Calculated properties

Al1 Mn2 Na1 O6 in C2/m / r2SCAN+rVV10 / calculated density: 3.70 g/cm^3 / signed distance to the hull of all other phases (positive above): 11 meV/atom / E_coh: 5.30 eV per atom
Be3 Ca1 F9 K1 in P-6c2 / r2SCAN0 / computed minimum vertical gap between the valence and conduction bands: 10.87 eV / calculated density: 2.34 g/cm^3 / signed distance to the hull of all other phases (positive above): 10 meV/atom
chromic anhydride in Ama2, without spin polarization / r2SCAN / enthalpy of formation: -1.64 eV per atom; vs experimental value: CrO3 (Ama2): formation enthalpy -578 kJ/mol (298 K)
alpha-NaOH in Cmcm / rev-vdW-DF2 / computed minimum vertical gap between the valence and conduction bands: 2.94 eV
Hg3CrSe2F6 in P-3m1 / r2SCAN+U+rVV10 / calculated density: 6.97 g/cm^3 / signed distance to the hull of all other phases (positive above): 82 meV/atom
AgPb4O4Cl in P4/n / HSE06 / computed minimum vertical gap between the valence and conduction bands: 3.42 eV
In1 Ni1 O6 Sr3 in R-3c / r2SCAN (remark: the magnetic order is undecided) / highest magnetic moment on any atom: 0.95 Bohr magnetons / magnetization: 0.08 T / magnitude of the spin polarisation P at the Fermi energy: 100 %
tetragonal lanthanum oxide fluoride / r2SCAN+rVV10 / computed E_g: 4.61 eV
aluminium antimonate in I41md / r2SCAN+rVV10 / enthalpy of formation: -2.38 eV per atom
Au7 In2 Pt1 in Amm2 / r2SCAN / calculated density: 16.75 g/cm^3 / signed distance to the hull of all other phases (positive above): 40 meV/atom / E_coh: 3.59 eV per atom / DOS(E_F): 0.28 per eV per atom
K1 Se6 Ta2 in Immm / r2SCAN+rVV10 / net magnetic moment μ: 0.00 μ_B/atom
As2 Mg4 Mn2 Te3 in R-3m / r2SCAN+rVV10 / mean atomic volume: 22.9 Å3/atom